Simulation summary

Within DFT-LDA, LiAlW2O8 (P-3m1, No. 164) (remark: doubtful: it includes the strain energy of another functional's geometry) is found to have a formation energy of -2.61 eV/atom.

Sr2SnPbO6 (C2/m) was studied in MACE-MPA-0 (machine-learned potential), where its formation energy equals -2.12 eV/atom.

Within rev-vdW-DF2, PbAt2 (P6_3mc, No. 186) is found to have a formation energy of -0.70 eV/atom.

LiCa5Hg5Sn (Imm2, No. 44) was studied in GAM (remark: doubtful: it includes the strain energy of another functional's geometry), where its formation energy equals -0.18 eV/atom.

Within vdW-DF3-opt1, SrCd2H6 (C2/m, No. 12) (remark: doubtful: it includes the strain energy of another functional's geometry) is found to have a formation energy of -0.02 eV/atom.

AgCuCl6 (R-3, No. 148) was studied in GGA-PBEsol, where its formation energy equals -0.25 eV/atom.

Lu2O (P-3m1, No. 164) was studied in HSE06 hybrid DFT (remark: doubtful: it includes the strain energy of another functional's geometry), where its formation energy equals -1.81 eV/atom.

AgSnGaF6 (P3, No. 143) was studied in DFT-LDA, where its formation energy equals -2.38 eV/atom.

C26H26Br2N2O3 (P-1, No. 2) was studied in r2SCAN+D3(BJ) (remark: doubtful: it includes the strain energy of another functional's geometry), where its formation energy equals -0.10 eV/atom.

Within SevenNet-l3i5 (machine-learned potential), L12 AuCu3 (Pm-3m, No. 221) is found to have a formation energy of -0.04 eV/atom. Measurements on it find a formation enthalpy of -26.8 kJ/mol (L12).

SbGaO3 (Pm-3m, No. 221) was studied in r2SCAN meta-GGA, where its formation energy equals -1.29 eV/atom.

CsOsBr6 (R-3m, No. 166) was studied in BLYP, where its formation energy equals -0.81 eV/atom.

Within MACE-MPA-0 (machine-learned potential), Hf5Ga4 (P6_3/mcm, No. 193) is found to have a formation energy of -0.48 eV/atom.

NiAs-type TiS was studied in MS-PBEl, where its formation energy equals -1.38 eV/atom. In experiments on it, the formation enthalpy is -271.96 kJ/mol (NiAs type, 298 K).

Within r2SCAN+D3(BJ)-ATM, C6H4BrNO (P2_1, No. 4) is found to have a formation energy of 0.01 eV/atom.

Within MS-PBEl, In3Ga4BSb8 (P3m1) (remark: doubtful: it includes the strain energy of another functional's geometry) is found to have a formation energy of 0.05 eV/atom.

Cd3Mg3TeS3Se2 (Cm, No. 8) was studied in SevenNet-l3i5 (machine-learned potential), where its formation energy equals -0.91 eV/atom.

Al2CS (I-42d) was studied in r2SCAN meta-GGA, where its formation energy equals -0.76 eV/atom.

Co5NiSe8 (F-43m, No. 216) was studied in MACE-MPA-0 (machine-learned potential), where its formation energy equals -0.32 eV/atom.

RbIrAsO6 (P312) was studied in MACE-MPA-0 (machine-learned potential), where its formation energy equals -1.26 eV/atom.

Within r2SCAN meta-GGA, Zn4Be3S6Se (R3m, No. 160) is found to have a formation energy of -1.01 eV/atom.

Within WC, BiInF6 (P-3, No. 147) (remark: doubtful: it includes the strain energy of another functional's geometry) is found to have a formation energy of -2.54 eV/atom.

Sn3Pt2Te10 (P-3m1, No. 164) was studied in rev-vdW-DF2, where its formation energy equals -0.23 eV/atom.

Within rSCAN, Ni2Al3 (I4/mmm, No. 139) (remark: doubtful: it includes the strain energy of another functional's geometry) is found to have a formation energy of -0.53 eV/atom. As measured, Ni2Al3 (hexagonal, P-3m1) has a formation enthalpy of -282.4 kJ/mol (298 K).

SrCaAuN (Cmcm, No. 63) was studied in r2SCAN+SOC (remark: doubtful: it includes the strain energy of another functional's geometry), where its formation energy equals -0.86 eV/atom.

Within MACE-MPA-0 (machine-learned potential), In2Al5P5N2 (R3m, No. 160) is found to have a formation energy of -0.43 eV/atom.

Fr4ZnP2 (R-3m, No. 166) was studied in r2SCAN+SOC, where its formation energy equals -0.46 eV/atom.

Within MACE-MPA-0 (machine-learned potential), CoNiCl6 (R-3m) (remark: doubtful: it includes the strain energy of another functional's geometry) is found to have a formation energy of -0.59 eV/atom.

Within RPA@PBEsol, Sc2MnRh3 (P-3m1, No. 164) (remark: doubtful: it includes the strain energy of another functional's geometry) is found to have a formation energy of -0.85 eV/atom.

Within TM, IrPt6Ag3 (P3m1) (remark: doubtful: it includes the strain energy of another functional's geometry) is found to have a formation energy of 0.06 eV/atom.

CSe2 (P42/mnm) was studied in HSE06+D3(BJ), where its formation energy equals 0.81 eV/atom.

Mg2Cd3S4Te (R3m, No. 160) was studied in r2SCAN meta-GGA, where its formation energy equals -0.99 eV/atom.